First-principles data

TiN (titanium nitride) (No. 225), bound I–vacancy pair, with the vacancy on the Ti site,, iodine with 6 N and 4 Ti in its coordination shell by PBEsol on rescaled r2SCAN geometries (remark: not checked against measurements; the small cell strains the interstitial, raising its energy) -> binding energy of interstitial I to the vacancy (positive if they attract, without zero-point energy) 5.10 eV, binding energy of interstitial I to the vacancy (positive if they attract, with zero-point energy from r2SCAN) 5.11 eV
Ir (No. 225), one iodine atom captured by a single vacancy, I coordinated by 12 Ir by r2SCAN+rVV10 on rescaled r2SCAN geometries (remark: not checked against measurements; the small cell strains the interstitial, raising its energy) -> binding energy of interstitial I to the vacancy (positive if they attract, without zero-point energy) 9.91 eV, binding energy of interstitial I to the vacancy (positive if they attract, with zero-point energy from r2SCAN) 9.94 eV